Computed values

Compound  Symmetry  Method  G_H [GPa]  Young's modulus (Voigt–Reuss–Hill average) [GPa]  Hill-averaged Poisson ratio  Longitudinal acoustic velocity (polycrystalline average) [km/s]  Speed of sound (shear waves, polycrystal) [km/s]  θ_D from the mean sound velocity [K]
SnScCuSe4  Imma  PET-OMat-S (machine-learned potential)  23.87  63.00  0.320  4.122  2.122  244.2